At the DFT-HSE06 level, the neutral H interstitial in tetragonal Ga2 In1 P3 (P-4m2) (24-atom cell) (remark: doubtful: a missing or small moment may come from starting with too little spin, or none) shows a calculated largest energy gap near the Fermi level of 1.099 eV.

According to DFT-PBEsol, W replacing Mo (site 2 of 4) in a sheet of Mo4 S8 Se2 Ti1 (1 in 8) has a calculated largest energy gap near the Fermi level of 1.106 eV and a calculated E_LUMO − E_HOMO of 0.127 eV.

At the r²SCAN+rVV10+SOC level, the (100) face of orthorhombic Ca1 H4 Pt1 (Immm) (11.6 Å film) shows an ionization potential of 5.17 eV.

At the SevenNet-0 (machine-learned potential) level, tetragonal Ni1 Y2 Zn1 (P4/mmm) (remark: without LO-TO splitting) shows a highest phonon wavenumber at q = 0 (without LO–TO splitting) of 145 cm^-1.

At the DFT-r2SCAN level, the (10-10) face of trigonal F6 Mg1 Zn2 (P-31m) (13.3 Å film) shows a specific surface energy of 0.86 J m⁻².

According to MGGAC, the (010) face of orthorhombic P1 Ru1 Sb1 (Pmn2_1) (11.1 Å film) has a calculated E_g of 0.00 eV.

At the DFT-PBEsol level, trigonal Ag1 Sb1 Te2 (P-3m1) shows a DOS within ~0.4 eV of E_F of 0.478 states/eV per atom.

According to DFT-PBEsol, the (010) face of orthorhombic Al1 Ge1 Pt4 Sc2 (Amm2) (3.5 Å film) (remark: doubtful) has a DOS within ~0.2 eV of E_F of 0.561 states/eV per atom.